[r²SCAN] Au3ScY2 (P4/mmm, No. 123): mean Bader effective charge Q_B of Y = 1.73 e, mean Bader effective charge Q_B of Sc = 1.66 e, mean Bader effective charge Q_B of Au = -1.71 e
[r²SCAN] Pt2Sc7S2 (Imm2, No. 44): mean Bader effective charge Q_B of Sc = 1.38 e, mean Bader effective charge Q_B of Pt = -3.10 e, mean Bader effective charge Q_B of S = -1.71 e
[r²SCAN] vanadium diantimonide (I4/mcm, No. 140): mean Bader effective charge Q_B of V = 0.87 e, mean Bader effective charge Q_B of Sb = -0.44 e
[r²SCAN] Mg3ZnSn3 (Cmmm): mean Bader effective charge Q_B of Mg = 1.50 e, mean Bader effective charge Q_B of Zn = -1.08 e, mean Bader effective charge Q_B of Sn = -1.14 e
[r2SCAN+rVV10] SnMnCu2Te3S (Cm, No. 8): mean Bader effective charge Q_B of Cu = 0.31 e, mean Bader effective charge Q_B of Mn = 1.00 e, mean Bader effective charge Q_B of Sn = 0.93 e, mean Bader effective charge Q_B of Te = -0.53 e, mean Bader effective charge Q_B of S = -0.95 e
[r2SCAN+U+rVV10] Fe2LiBr8 (P-1, No. 2): mean Bader effective charge Q_B of Li = 0.91 e, mean Bader effective charge Q_B of Fe = 1.40 e, mean Bader effective charge Q_B of Br = -0.46 e
[r²SCAN] Y3RuO7 (C2221): mean Bader effective charge Q_B of Y = 2.25 e, mean Bader effective charge Q_B of Ru = 2.18 e, mean Bader effective charge Q_B of O = -1.28 e
[r²SCAN] Sn2Pt2ScLa (P-3m1, No. 164): mean Bader effective charge Q_B of La = 1.62 e, mean Bader effective charge Q_B of Sc = 1.62 e, mean Bader effective charge Q_B of Pt = -1.61 e, mean Bader effective charge Q_B of Sn = -0.02 e
[r2SCAN+rVV10] Zr7K2Cl18 (P-1, No. 2): mean Bader effective charge Q_B of K = 0.91 e, mean Bader effective charge Q_B of Zr = 1.57 e, mean Bader effective charge Q_B of Cl = -0.71 e
[r²SCAN] theta-Ga2Cu: mean Bader effective charge Q_B of Cu = -0.23 e, mean Bader effective charge Q_B of Ga = 0.12 e
[r2SCAN+rVV10] Cs3GeAsSe5 (P2_1/c, No. 14): mean Bader effective charge Q_B of Cs = 0.80 e, mean Bader effective charge Q_B of Ge = 0.99 e, mean Bader effective charge Q_B of As = 0.53 e, mean Bader effective charge Q_B of Se = -0.78 e
[r2SCAN+rVV10] PbSr4Se5 (I4/m, No. 87): mean Bader effective charge Q_B of Sr = 1.50 e, mean Bader effective charge Q_B of Pb = 0.95 e, mean Bader effective charge Q_B of Se = -1.39 e
[r2SCAN+U+rVV10] CrCl3·6H2O (C2/c, No. 15): mean Bader effective charge Q_B of Cr = 1.85 e, mean Bader effective charge Q_B of O = -1.25 e, mean Bader effective charge Q_B of H = 0.64 e, mean Bader effective charge Q_B of Cl = -0.69 e
[r²SCAN] InCu2Pt8 (C2/m, No. 12): mean Bader effective charge Q_B of Pt = -0.25 e, mean Bader effective charge Q_B of Cu = 0.44 e, mean Bader effective charge Q_B of In = 1.14 e
[r²SCAN] LuBaLiS3 (Cmcm, No. 63): mean Bader effective charge Q_B of Li = 0.86 e, mean Bader effective charge Q_B of Ba = 1.51 e, mean Bader effective charge Q_B of Lu = 1.99 e, mean Bader effective charge Q_B of S = -1.45 e
[r²SCAN] Rh2PdAl3 (P4/mmm): mean Bader effective charge Q_B of Rh = -2.18 e, mean Bader effective charge Q_B of Pd = -1.64 e, mean Bader effective charge Q_B of Al = 2.00 e
[r²SCAN] InZr2HfB (P4/mmm, No. 123): mean Bader effective charge Q_B of Hf = 1.27 e, mean Bader effective charge Q_B of Zr = 1.35 e, mean Bader effective charge Q_B of In = -1.55 e, mean Bader effective charge Q_B of B = -2.42 e
[r²SCAN] Ac2CN3Cl (Cmmm, No. 65): mean Bader effective charge Q_B of Ac = 2.13 e, mean Bader effective charge Q_B of C = 1.74 e, mean Bader effective charge Q_B of N = -1.72 e, mean Bader effective charge Q_B of Cl = -0.83 e
[r2SCAN+rVV10] C4H10Cl2GaN (P2_1/c, No. 14): mean Bader effective charge Q_B of N = -1.29 e, mean Bader effective charge Q_B of H = 0.06 e, mean Bader effective charge Q_B of Ga = 1.66 e, mean Bader effective charge Q_B of C = 0.07 e, mean Bader effective charge Q_B of Cl = -0.61 e
[r2SCAN+rVV10] BaSrS2 (P63/mmc): mean Bader effective charge Q_B of Ba = 1.44 e, mean Bader effective charge Q_B of Sr = 1.53 e, mean Bader effective charge Q_B of S = -1.48 e
[r²SCAN] NbCs3F8 (P6_3mc, No. 186): mean Bader effective charge Q_B of Cs = 0.93 e, mean Bader effective charge Q_B of Nb = 3.15 e, mean Bader effective charge Q_B of F = -0.74 e
[r²SCAN] AlPd6La2B (R-3m, No. 166): mean Bader effective charge Q_B of La = 1.61 e, mean Bader effective charge Q_B of Pd = -0.81 e, mean Bader effective charge Q_B of Al = 1.52 e, mean Bader effective charge Q_B of B = 0.11 e
[r²SCAN] YbNa3Si2O7 (P6_3/m, No. 176): mean Bader effective charge Q_B of Na = 0.88 e, mean Bader effective charge Q_B of Yb = 2.22 e, mean Bader effective charge Q_B of Si = 3.31 e, mean Bader effective charge Q_B of O = -1.64 e
[r²SCAN] ZnRh (C2/m, No. 12): mean Bader effective charge Q_B of Rh = -0.43 e, mean Bader effective charge Q_B of Zn = 0.43 e
[r²SCAN] Ca5Si3 (I4/mcm): mean Bader effective charge Q_B of Ca = 1.32 e, mean Bader effective charge Q_B of Si = -2.20 e
[r²SCAN] PuCe2Sb2N2 (C2/m, No. 12): mean Bader effective charge Q_B of Ce = 1.83 e, mean Bader effective charge Q_B of Pu = 1.55 e, mean Bader effective charge Q_B of Sb = -1.09 e, mean Bader effective charge Q_B of N = -1.52 e
[r2SCAN+rVV10] At2Br (C2, No. 5): mean Bader effective charge Q_B of At = 0.18 e, mean Bader effective charge Q_B of Br = -0.36 e
[r²SCAN] W3NiRh4 (I4/mmm): mean Bader effective charge Q_B of W = 0.81 e, mean Bader effective charge Q_B of Ni = -0.06 e, mean Bader effective charge Q_B of Rh = -0.59 e
[r²SCAN] Pt5PdCa8 (I-4, No. 82): mean Bader effective charge Q_B of Ca = 1.34 e, mean Bader effective charge Q_B of Pd = -1.56 e, mean Bader effective charge Q_B of Pt = -1.83 e
[r²SCAN] PdBaSi (P2_13, No. 198): mean Bader effective charge Q_B of Ba = 1.24 e, mean Bader effective charge Q_B of Pd = -1.16 e, mean Bader effective charge Q_B of Si = -0.09 e
[r²SCAN] Sn3Co (P2_1/m, No. 11): mean Bader effective charge Q_B of Co = -0.29 e, mean Bader effective charge Q_B of Sn = 0.10 e
[r²SCAN] PtPb2CaO6 (Cmmm, No. 65): mean Bader effective charge Q_B of Ca = 1.63 e, mean Bader effective charge Q_B of Pb = 2.04 e, mean Bader effective charge Q_B of Pt = 0.98 e, mean Bader effective charge Q_B of O = -1.11 e